DFT results

CuPt-ordered In0.5Ga0.5P [R3m, #160] (uniaxially strained by +0.5% along [0001]) was studied in GLLB-SC, where its conduction-band effective mass equals 0.11 m0. When In0.5Ga0.5P (partially ordered, R3m) is measured, the electron mass is 0.08 m_e (film, from linear shift of interface free-electron to acceptor line in GaAs/In0.5Ga0.5P heterostructure, magneto-photoluminescence).
Within RPBE, PbSb2O6-type CaSb2O6 is found to have a conduction-band effective mass of 0.40 m0.
ordered In0.5GaAl0.5O3 [R3, #146] was studied in DFT (PBEsol), where its conduction-band effective mass equals 0.25 m0.
CuI [P3m1, #156] (+2% isotropic strain within the (0001) plane) was studied in r²SCAN+D3(BJ), where its conduction-band effective mass equals 0.23 m0. When unstrained CuI (F-43m) is measured, the electron mass is 0.33 m_e (weighted average over directions).
LiCaSb [P4/nmm] was studied in WC (remark: doubtful), where its conduction-band effective mass equals 0.18 m0.
Hf2ZrPb3O9 [Cm, #8] was studied in DFT (PBEsol) (remark: doubtful), where its conduction-band effective mass equals 0.35 m0.
Within mBJ, Sn2CSiO8 [C2, #5] is found to have a conduction-band effective mass of 0.81 m0.
RbSrLaTeO6 [F-43m] was studied in SCAN, where its conduction-band effective mass equals 0.54 m0.